{"formula": "In8AuY2", "sg": "Cmmm", "case": "neutral antisite gold on the yttrium sublattice, 33-atom cell, from the pure elements", "xc": "DFT-HSE06", "remark": "doubtful: it includes the strain energy of another functional's geometry", "E_f [eV]": 2.10}
{"formula": "Ti5TaC5", "sg": "P-1", "case": "neutral C vacancy (site 3 of 3), 33-atom cell, from the pure elements", "xc": "DFT-r2SCAN", "E_f [eV]": 1.39}
{"formula": "Al3LaGe2", "sg": "P6_3/mmc", "case": "neutral hydrogen in an interstitial position, 48-atom cell, from the pure elements", "xc": "DFT-PBEsol", "E_f [eV]": -0.10}
{"formula": "ScZrSi", "sg": "P4/nmm", "case": "neutral Si vacancy, 24-atom cell, from the pure elements", "xc": "DFT-r2SCAN", "E_f [eV]": 3.29}